DFT results

compound  system  method  remark  reactant adsorption energy (negative if bound) [eV]  E(separated products) − E(separated reactants) [eV]  E(separated products) − E(separated reactants) at the best site found [eV]  reaction energy ΔEr (free reactants to adsorbed products, desorption excluded) [eV]  desorption energy of the gas-phase product [eV]
a-SiO2 (4.1 OH/nm²)  etch step (*O)SiCl3 + Cl2(g) → *OCl + SiCl4(g) (Cl2 breaking the last Si-O back bond; once the site has reacted with 2 HCl), reacting Si: initial d(Si-O) = 1.61 Å, d(Si-Cl) = 2.01, 2.03, 2.04 Å, 1.61 Å bond broken, 1.45 nm² supercell  r2SCAN+rVV10  not checked against measurements; one patch of a glass that a learned potential made; one site of one small amorphous model; the surface is metastable, as it has a lower form  -0.28  1.43  1.33  1.03  0.40